Computed values

Crystal, Case, Theory, Remark, Segregation energy from a substitutional site in bulk TiSi2 (negative if bound) (most stable site) [eV]
"W on an interfacial Ti site (coherent interface, C54 TiSi2(001) / O-terminated α-quartz SiO2(0001))", "1 solute per 0.59 nm², 1:1 surface-cell coincidence, twist 0.1°, SiO2 strain -2.9% and -3.4%, axes set so that a < b < c", r²SCAN, "not checked against measurements; an idealized interface, with no sites tried inside the SiO2", 0.19